shorted MIM capacitor with a wurtzite GaN(0001) layer and LaNiO₃(001) electrodes (NiO₂ termination), 8 cation planes, cubic perovskite LaNiO₃ electrodes strained to the film, single domain
functional: r²SCAN+rVV10
remark: not checked against measurements
average out-of-plane polar off-centering of cations relative to anions in the bulk: 0.64 Å